{"compound": "reaction Ru(dmbd)(CO)3(g) + 5/4 CH3CH2OH(g) → Ru(s) + 5/4 dmbd(g) + 5/4 CH3CHO(g) + 3/2 CO2(g)", "system": "dmbd: 2,3-dimethylbutadiene", "method": "RPBE//rev-vdW-DF2", "remark": "this method missed its lab check, putting depositions too far uphill", "electronic energy of reaction [eV]": -0.06, "Gibbs free energy of reaction at 200 °C and 1 bar partial pressure of each gas [eV]": -1.29, "Gibbs free energy of reaction at 300 °C and 1 bar partial pressure of each gas [eV]": -1.52, "Gibbs free energy of reaction at 400 °C and 1 bar partial pressure of each gas [eV]": -1.74}
{"compound": "AlN (aluminium nitride)", "system": "B–H complex (B_Al–H_i), charge -1, Cs symmetry, local vibrational mode: the 3rd highest of 5, a bend or wag of H across its bond to B", "method": "DFT (r2SCAN)", "H→D isotope shift of the defect's harmonic vibrational frequency [cm-1]": -401.3, "H/D wavenumber ratio in the harmonic approximation on deuteration of the defect": 1.375, "Δω_harm (¹⁴N → ¹⁵N at an N site 1.64 Å from the defect B) [cm-1]": -1.1}
{"compound": "an isolated pair of neutral Ru and Cs atoms", "system": "lowest electronic state found", "method": "scalar-relativistic r2SCAN", "HOMO level at 0.8 Å separation [eV]": -2.21, "HOMO level at 0.9 Å separation [eV]": -2.08, "HOMO level at 1 Å separation [eV]": -3.25, "HOMO level at 1.1 Å separation [eV]": -4.40, "HOMO level at 1.2 Å separation [eV]": -5.59, "HOMO level at 1.3 Å separation [eV]": -5.20}
{"compound": "methylated amorphous SiO2 (a model of SiOCH), with 2.8 Si-CH3 and 1.4 OH per nm²", "system": "reaction Ru(PhEt)(Et-chd) → Ru(PhEt)* + Et-chd (Ru(PhEt)(Et-chd) = (1-ethyl-1,4-cyclohexadiene)(ethylbenzene)ruthenium), 1.45 nm² cell, gas at 10 Pa", "method": "transition-state theory on optB88-vdW//r2SCAN+rVV10", "remark": "r2SCAN+rVV10 missed its lab check on sticking probabilities; a lower path may exist; an upper limit; from a constrained structure, not a true saddle; one patch of a glass that a learned potential made; the slab may have a lower form; with estimated vibrations", "Arrhenius parameter Ea for the rate constant from the adsorbed state at 250 °C [eV]": 1.80, "lg(k/s⁻¹) for the reaction starting from the adsorbed state, 250 °C": -5.3, "log10 of the reaction probability at 250 °C": -14.0}
{"compound": "one N atom replacing one O atom in amorphous In-Ga-Zn oxide (In:Ga:Zn atomic ratio 1:2:1)", "system": "on a threefold-coordinated O site with Ga neighbors at 1.88, 1.93 and 1.98 Å in the pristine host", "method": "DD-PBE0", "remark": "a learned potential made the glass; not checked against measurements, and a related check on crystals missed; a single hole may be bound too weakly; one site in one model; includes a lasting rearrangement of the glass", "correlation energy U [eV]": -0.50}
{"compound": "reaction SiHF3* → SiHF2* + F* on tetragonal MoSi2(112)", "method": "non-spin-polarized r2SCAN+rVV10//rev-vdW-DF2 in VASP", "remark": "the same calculation in rev-vdW-DF2 missed its lab check; these minima needn't be the lowest", "activation barrier of the forward step, referenced to the local minimum just before the saddle point [eV]": 0.768, "reverse Ea from the product-side minimum next to the TS [eV]": 0.900}
{"compound": "amorphous oxide with a metal composition of In:Ga:Zn = 2:1:2", "system": "O atom (neighbours Zn at 1.99 Å (which has 4 O), Zn at 1.99 Å (4 O), In at 2.16 Å (5 O), In at 2.26 Å (6 O); 2.7 Å from the defect) at interstitial H (charge 0; as H on metal; nearest metals Zn at 1.7 Å, In at 2.0 Å, Zn at 3.1 Å, In at 3.2 Å and Ga at 3.3 Å)", "method": "DFT (r2SCAN)", "remark": "a learned potential made the glass; the structure isn't a minimum in HSE06; this form is never the stable one in HSE06", "isotropic component of the ¹⁷O hyperfine tensor [MHz]": -23.9, "¹⁷O hyperfine principal value (smallest in magnitude) [MHz]": -9.7, "principal ¹⁷O hyperfine coupling constant of intermediate magnitude [MHz]": -9.9, "largest-magnitude principal value of the ¹⁷O hyperfine tensor [MHz]": -52.1}
{"compound": "amorphous oxide with a metal composition of In:Ga:Zn = 4:1:1", "system": "O atom (bonded to 3 In and 1 Zn; 3.09 Å from the defect) at interstitial H (charge -1; as H on metal; nearest metals Zn at 1.6 Å, In at 1.8 Å, In at 3.0 Å, Ga at 3.2 Å and In at 3.2 Å)", "method": "DFT (r2SCAN)", "remark": "such values missed their lab check; a learned potential made the glass; usually not the lowest form at this charge", "¹⁷O QCC (C_Q) [MHz]": 4.40, "asymmetry parameter η of the electric field gradient tensor": 0.60}
{"compound": "AlClI2(ads) → AlI2(ads) + Cl(ads) on IrAl(110) with mixed Al/Ir termination", "method": "optB88-vdW//rev-vdW-DF2", "remark": "this method puts whole depositions too far uphill", "reaction energy with each species adsorbed separately [eV]": 0.80}
{"compound": "a-HfO2 (6.7 OH/nm²)", "system": "reaction Mo(C6H6)2 → Mo(C6H6)* + C6H6, 1.19 nm² periodic slab, gas held at 10 Pa", "method": "transition-state theory on HSE06-D3(BJ)//r2SCAN+rVV10", "remark": "r2SCAN+rVV10 missed its lab check on sticking probabilities; a lower path may exist; one patch of a glass that a learned potential made; the saddle covers only part of the step; the saddle may be that of another motion", "Arrhenius parameter Ea for the rate constant from the adsorbed state at 250 °C [eV]": 1.79, "lg(k/s⁻¹) for the reaction starting from the adsorbed state, 250 °C": -4.6, "lg(k_rev/s⁻¹), T = 250 °C": 8.3}
{"compound": "gas-phase OsO3F2 fragmenting into OsO2F2 and atomic oxygen", "method": "r2SCAN-D4//ωB97X-D3(BJ)", "remark": "not checked against measurements", "bond dissociation energy D_0 [eV]": 4.14}
{"compound": "amorphous In-Ga-Zn oxide (In:Ga:Zn = 2:1:1)", "system": "O atom (bonded to 3 In and 1 Ga; 2.83 Å from the defect) at an O vacancy holding two H (charge 0; as two H on metals; the missing O was bonded to 3 In and 1 Zn; nearest metals In at 2.0 Å, In at 2.2 Å, In at 2.3 Å, Zn at 3.1 Å and Ga at 3.6 Å)", "method": "HSE06 on r2SCAN geometries", "remark": "such values missed their lab check; a learned potential made the glass", "¹⁷O QCC (C_Q) [MHz]": -1.98}
{"compound": "pristine Co(0001)", "system": "surface Co atom (bonded to 9 Co, and to Cl of the adsorbate; 0.1 Å above the adsorbate-free surface's top heavy atom; one of 7 alike) beside the adsorbed product of the step MoCl4* → MoCl3* + Cl* (earlier: MoCl5 dissociates at its bond to Cl), θ = 1.19 nm⁻²", "method": "r2SCAN on r2SCAN+rVV10 geometries", "remark": "the product may have lower forms", "ground-state partial charge on Co from Bader analysis [e]": 0.13, "q_Bader(Co) with the core hole (hole charge included) [e]": 0.01, "local spin magnetic moment on Co in the ground state [μB]": 1.85, "spin moment on the cobalt atom in the core-hole final state [μB]": 0.52, "peak-to-peak variation of the initial-state cobalt 2p3/2 shift among like atoms [eV]": 0.06}
{"compound": "antiperovskite Ni3CdN", "system": "crystal structure from r2SCAN", "method": "LAK + Boltzmann transport with a constant mean free path", "remark": "the same calculation in r2SCAN missed its lab check; the mean Hall coefficient's sign depends on the scattering that is assumed", "ordinary low-field Hall coefficient RH at 295 K (negative for electrons) [×10⁻¹⁰ m³/C]": 1.00}
{"compound": "wurtzite GaN doped with 41.7% Sc on the cation sites", "system": "(0001) monodomain film, in-plane biaxial strain +1%, a single quasi-random Ga28Sc20N48 configuration", "method": "r2SCAN+rVV10", "remark": "this method missed its lab check", "piezoelectric strain coefficient d33,f of a clamped thin film, normal to the film plane [pm/V]": 13.92}
{"compound": "polar orthorhombic (Pca21) ZrO2 with Sr on 3.12% of the cation sites and compensating vacancies on 1.56% of the O sites", "system": "(001) film at +3% biaxial strain, one quasi-random Zr31SrO63 cell", "method": "DFT (LDA)", "remark": "not checked against measurements", "a lattice parameter [Å]": 5.379, "cell length b [Å]": 5.172, "c-axis length [Å]": 4.958}